First-principles data

AlN(0001), with three F for every four top Al atoms, etch step *AlF2 + HF(g) → *AlF2-F + H (on 1 N) (HF splitting its H-F bond), 1.00 nm² cell by r2SCAN+rVV10 (remark: the polar slab has an unscreened field) -> Al-F distance at the transition state (a bond that the reaction forms) 1.80 Å, fluorine–hydrogen separation in the transition state for the bond that breaks 1.08 Å, ν_imag(TS) (lower bound) 707 cm⁻¹